DFT results

Calculations on Nb substituting for Si in CdI2-type SiS2 (P-3m1) (11.1% Nb) with LDA (remark: doubtful) yield a total magnetization of the cell of 0.209 μ_B and a largest local spin magnetic moment μ_spin of 0.078 μ_B.
Calculations on a neutral vacant Mg site (VMg) in trigonal MgCdZnSe3 (P3m1) (simulation box of 54 atoms) with LDA (remark: doubtful: the moment doesn't fit the electron count, so bands are partly filled on this k-mesh) yield a total magnetization of the cell of 1.49 μ_B and a largest local spin magnetic moment μ_spin of 0.388 μ_B.
With PBEsol+SOC, we obtain for an Ir dopant on a Mg site (IrMg) in CaIrO3-type MgSiO3 (site fraction 1/6) a total magnetization of the cell of 0.989 μ_B, a largest local spin magnetic moment μ_spin of 0.701 μ_B and a maximum magnitude of the site-projected orbital moment of 0.378 μ_B.
With r2SCAN, we obtain for neutral interstitial F (F_{i}) in trigonal RbNaPtF6 (P312) (simulation box of 27 atoms) a total magnetization of the cell of 1 μ_B and a largest local spin magnetic moment μ_spin of 0.283 μ_B.